SiAs2S5 (space group #14)
functional: r2SCAN
net spin moment: 0.00 μB per atom

V9Ni2Si (space group P-3c1)
functional: r2SCAN
density: 6.67 g/cm³
formation energy with respect to competing phases: 2 meV atom⁻¹
E_coh per atom: 4.95 eV/atom
DOS at EF: 1.02 per eV per atom

Mn2FeIr (space group P3121), (0001) surface
functional: r2SCAN
surface energy γ: 1.95 J m-2

YRu2O6 (space group Pbcn)
functional: r2SCAN
net spin moment: 0.00 μB per atom

L10 CrPt (space group P4/mmm), (201) surface
functional: r2SCAN
workfunction: 4.53 eV

SrLaCrRuO6 (space group #13)
functional: r2SCAN
maximum on-site magnetic moment: 2.27 Bohr magnetons
magnetization: 0.00 T
energy by which FM order is favored over the best competing order: -94 meV per magnetic atom

Be4Mn2B2O11 (space group Cc)
functional: HSE06
HSE06 Young's modulus: 358 GPa
shear modulus (HSE06): 147 GPa
K_HSE06: 213 GPa
specific modulus of elasticity: 91.8 GPa cm³/g

barium tantalum vanadium oxide (Ba4TaV3O12) (space group #71)
functional: r2SCAN
density: 6.97 g/cm³
formation energy with respect to competing phases: 33 meV atom⁻¹
E_coh per atom: 6.29 eV/atom

intermetallic Ca2PdGa7 (space group #115)
functional: r2SCAN
cell volume per atom: 19.3 Å³ per atom

zinc indium nitride (Zn2InN) (space group #26)
functional: r2SCAN
net spin moment: 0.00 μB per atom

Ti2Fe3Al (space group P63/mmc), (10-10) surface
functional: r2SCAN
workfunction: 4.14 eV

intermetallic PaNi2Al3 (space group #191)
functional: r2SCAN
cell volume per atom: 15.5 Å³ per atom

Fr3SbTe4 (space group I-43m)
functional: HSE06
theoretical energy band gap: 1.59 eV

chromium germanide (CrGe2) (space group #62)
functional: r2SCAN
density: 7.04 g/cm³
formation energy with respect to competing phases: 133 meV atom⁻¹
E_coh per atom: 3.62 eV/atom
DOS at EF: 0.32 per eV per atom

ruthenium boride (Ru4B) (space group #194)
functional: r2SCAN
cell volume per atom: 12.2 Å³ per atom

Mn(N2H4)(SO4) (space group #56)
functional: r2SCAN
net spin moment: 0.00 μB per atom

Ga2TeSe (space group R3m)
functional: G0W0@r2SCAN (with r2SCAN's spin-orbit coupling added)
theoretical direct QP gap (G₀W₀+SOC): 1.38 eV
theoretical minimum direct gap minus fundamental gap from G0W0 with spin-orbit coupling: 0.00 eV

BiVSiO6 (space group #7)
functional: r2SCAN+rVV10
heat of formation: -2.35 eV/atom

calciborite (CaB2O4)
functional: r2SCAN
theoretical energy band gap: 6.69 eV

BeB12N2 (space group R-3m)
functional: diffusion Monte Carlo on cohesion (with LDA's fixed nodes, against r2SCAN)
DMC correction to the cohesive energy: -0.14 eV/atom

Sr5PtC2S2 (space group Cm)
functional: r2SCAN
net spin moment: 0.00 μB per atom

FeIn2Si (space group P42/mnm)
functional: r2SCAN
density: 6.73 g/cm³
formation energy with respect to competing phases: 294 meV atom⁻¹
E_coh per atom: 3.38 eV/atom
DOS at EF: 0.53 per eV per atom

hafnium vanadium germanide (Hf6V2Ge) (space group #140)
functional: r2SCAN
maximum on-site magnetic moment: 1.88 Bohr magnetons
magnetization: 0.00 T
magnitude of the spin polarisation P at the Fermi energy: 0.00 %
energy by which FM order is favored over the best competing order: -55 meV per magnetic atom

intermetallic Rh7IrAl8 (space group #123), compare: elements
functional: BEEF-vdW
energy of formation ΔEf at the BEEF-vdW level: -1.066 eV/atom
BEEF-vdW ensemble standard deviation of the formation energy: 0.077 eV/atom